| Formula | Case | Theory | Remark | Result |
|---|---|---|---|---|
| orthorhombic Pca2_1 HfO2:Si with Si on 6.25% of cation sites and the dopants put into adjacent cation planes in turn, the planes normal to the polar phase's c axis | supercell of Hf30Si2O64, σ_ij = 0 for all components | r2SCAN+rVV10 | - | average clamped static dielectric constant 21.8; static dielectric constant along the long a axis at fixed strain 18.0; ε_b at fixed strain (static) 23.2; static relative permittivity ε_r along the polar c-axis at constant strain 24.1 |
| polar orthorhombic (Pca21) HfO2 with Gd on 12.5% of the cation sites and compensating vacancies on 3.12% of the O sites | (111)-oriented film at +2% biaxial strain, single Hf28Gd4O62 special quasirandom structure | r2SCAN+rVV10 | not checked against measurements | average clamped static dielectric constant 26.8; ε_⊥ (static, normal to the film plane, fixed strain) 26.8; mean optical dielectric constant 4.61; static dielectric constant along the long a axis at fixed strain 21.3; ε_b at fixed strain (static) 26.8; static relative permittivity ε_r along the polar c-axis at constant strain 32.2 |
| P42/nmc-phase Hf0.5Zr0.5O2 whose cation sites are 12.5% Ga and whose O sites are 3.12% vacant, the vacancies compensating the dopant | fully relaxed, single Hf14Zr14Ga4O62 SQS | r2SCAN meta-GGA | the same calculation in r2SCAN+rVV10 missed its lab check; the tetragonal cell is distorted, and is tetragonal only on average | average clamped static dielectric constant 27.9; minimum principal value of the static relative permittivity tensor at fixed strain 23.3; middle principal static relative permittivity at fixed strain 29.6; largest principal static relative permittivity ε^S 30.6 |
| polar orthorhombic (Pca21) HfO2 with Al on 6.25% of the cation sites and compensating vacancies on 1.56% of the O sites | (111)-oriented film at +1% biaxial strain, single Hf30Al2O63 special quasirandom structure | r2SCAN+rVV10 | not checked against measurements | average clamped static dielectric constant 23.1; ε_⊥ (static, normal to the film plane, fixed strain) 24.1; mean optical dielectric constant 4.62; static dielectric constant along the long a axis at fixed strain 19.2; ε_b at fixed strain (static) 24.3; static relative permittivity ε_r along the polar c-axis at constant strain 25.7 |
| polar orthorhombic (Pca21) ZrO2 with Al on 6.25% of the cation sites, Ga on 6.25% of the cation sites and compensating vacancies on 3.12% of the O sites | stress-free, one quasi-random Zr28Al2Ga2O62 cell | DFT (PBEsol) | the polar phase is strongly distorted | average clamped static dielectric constant 29.4; static dielectric constant along the long a axis at fixed strain 21.7; ε_b at fixed strain (static) 30.2; static relative permittivity ε_r along the polar c-axis at constant strain 36.4 |
| tetragonal (P42/nmc) ZrO2 with Y on 12.5% of the cation sites and Ta on 12.5% of the cation sites | stress-free, one quasi-random Zr24Y4Ta4O64 cell | r2SCAN meta-GGA | the same calculation in r2SCAN+rVV10 missed its lab check | average clamped static dielectric constant 38.7; minimum principal value of the static relative permittivity tensor at fixed strain 23.2; middle principal static relative permittivity at fixed strain 45.7; largest principal static relative permittivity ε^S 47.3 |
| tetragonal (P42/nmc) ZrO2 with uncompensated O vacancies on 6.25% of the O sites | supercell of Zr32O60, σ_ij = 0 for all components | r2SCAN+rVV10 | this method missed its lab check | average clamped static dielectric constant 43.8; minimum principal value of the static relative permittivity tensor at fixed strain 19.2; middle principal static relative permittivity at fixed strain 55.8; largest principal static relative permittivity ε^S 56.4 |
| Hf0.5Zr0.5O2 in the tetragonal P42/nmc phase with 9.38% aluminum and 9.38% phosphorus substitution on the cation sublattice | fully relaxed, single Hf13Zr13Al3P3O64 SQS | r2SCAN meta-GGA | the same calculation in r2SCAN+rVV10 missed its lab check; the tetragonal cell is distorted, and is tetragonal only on average | average clamped static dielectric constant 25.2; minimum principal value of the static relative permittivity tensor at fixed strain 20.1; middle principal static relative permittivity at fixed strain 26.2; largest principal static relative permittivity ε^S 29.4 |
| Hf0.5Zr0.5O2 (polar orthorhombic, No. 29) doped with Al and W on 6.25% and 3.12% of the cation sites respectively | fully relaxed, single Zr15Hf14Al2WO64 SQS | r2SCAN+rVV10 | - | average clamped static dielectric constant 24.5; static dielectric constant along the long a axis at fixed strain 19.8; ε_b at fixed strain (static) 26.6; static relative permittivity ε_r along the polar c-axis at constant strain 27.0 |
| perovskite modification of SrTiO3 | (111) epilayer, in-plane strain -3%, space group C2/m, pseudocubic a ≤ b ≤ c, monodomain, strain clamped, T = 0 K | DFT-LDA | the same calculation in r2SCAN+rVV10 missed its lab check; functionals disagree over twofold along one direction; omits the quantum motion that keeps real SrTiO3 non-polar | mean static relative permittivity 149; out-of-plane static κ 186; a-axis static dielectric constant 143; b-axis static dielectric constant 152; static permittivity parallel to the c axis 152 |
| monoclinic (P21/c) Hf0.5Zr0.5O2 with Ca on 3.12% of the cation sites and compensating vacancies on 1.56% of the O sites | clamped to the polar phase's (001) plane at +3% biaxial strain, in its own lowest orientation, one quasi-random Zr16Hf15CaO63 cell | DFT-LDA | not checked against measurements | average clamped static dielectric constant 18.5; static relative permittivity perpendicular to the film, strain fixed, long and twofold axes in-plane 20.4; mean optical dielectric constant 5.05; minimum principal value of the static relative permittivity tensor at fixed strain 15.8; middle principal static relative permittivity at fixed strain 19.4; largest principal static relative permittivity ε^S 20.5 |
| tetragonal (P42/nmc) Hf0.5Zr0.5O2 with Sn on 6.25% of the cation sites | clamped to the polar phase's (111) plane at 0% biaxial strain, in its own lowest orientation, one quasi-random Hf15Zr15Sn2O64 cell | r2SCAN+rVV10 | this method missed its lab check | average clamped static dielectric constant 68.6; static ε^S_33 in the film frame, fourfold axis at ~55° to the film normal 78.6; minimum principal value of the static relative permittivity tensor at fixed strain 17.5; middle principal static relative permittivity at fixed strain 79.0; largest principal static relative permittivity ε^S 109.2 |
| polar orthorhombic (Pca21) Hf0.5Zr0.5O2 with Sc on 6.25% of the cation sites and compensating vacancies on 1.56% of the O sites | (111)-oriented film at 0% biaxial strain, single Hf15Zr15Sc2O63 special quasirandom structure | r2SCAN+rVV10 | not checked against measurements | average clamped static dielectric constant 22.7; ε_⊥ (static, normal to the film plane, fixed strain) 22.4; mean optical dielectric constant 4.85; static dielectric constant along the long a axis at fixed strain 19.8; ε_b at fixed strain (static) 23.9; static relative permittivity ε_r along the polar c-axis at constant strain 24.4 |
| o-HfO2 (Pca2₁, polar) | (011) thin film under +1% biaxial strain | r2SCAN meta-GGA | not checked against measurements | average clamped static dielectric constant 22.6; ε_⊥ (static, normal to the film plane, fixed strain) 23.4; mean optical dielectric constant 4.70; static dielectric constant along the long a axis at fixed strain 19.9; ε_b at fixed strain (static) 24.6; static relative permittivity ε_r along the polar c-axis at constant strain 23.4 |
| P42/nmc-phase HfO2 whose cation sites are 3.12% Cd and whose O sites are 1.56% vacant, the vacancies compensating the dopant | fully relaxed, single Hf31CdO63 SQS | DFT (PBEsol) | the same calculation in r2SCAN+rVV10 missed its lab check; the tetragonal cell is distorted, and is tetragonal only on average; the cell is held, and may deform if free; linear only in small fields; functionals disagree widely; the atoms moved further after the cell was relaxed, which leaves some stress | average clamped static dielectric constant 79.2; minimum principal value of the static relative permittivity tensor at fixed strain 20.9; middle principal static relative permittivity at fixed strain 80.4; largest principal static relative permittivity ε^S 136.2 |
| polar orthorhombic (Pca21) ZrO2 with La on 6.25% of the cation sites and compensating vacancies on 1.56% of the O sites | (001)-oriented film at +1% biaxial strain, single Zr30La2O63 special quasirandom structure | DFT (PBEsol) | not checked against measurements | average clamped static dielectric constant 28.7; ε_⊥ (static, normal to the film plane, fixed strain) 30.5; mean optical dielectric constant 5.46; static dielectric constant along the long a axis at fixed strain 24.3; ε_b at fixed strain (static) 31.2; static relative permittivity ε_r along the polar c-axis at constant strain 30.5 |